{"compound": "diamond cubic Si", "space_group": "Fd-3m", "system": "Au on Si's site next to Sb on Si's site, charge +1, spin 1/2, about Cs symmetry, nucleus: Si with 4 Si at 2.35 to 2.37 Å, 7.81 Å from the atom with the most spin, mean of 2 alike", "method": "PBEsol on HSE06 geometries", "remark": "the ground state is unsure; the isotropic part lacks core polarization", "²⁹Si isotropic hyperfine coupling constant [MHz]": -9.92, "²⁹Si dipolar hyperfine coupling T (A∥ = a_iso + 2T) [MHz]": -2.16}